Simulation summary

## Σ81 (778)[1-10] symmetric tilt grain boundary in bcc W
r2SCAN + Landauer transport results
remark: this method missed its lab check; may not be converged
areal resistance: 1.25 fΩ m²
average electron reflection coefficient: 51.4 %
Landauer conductance divided by cross-sectional area: 0.4101 ×10¹⁵ S/m²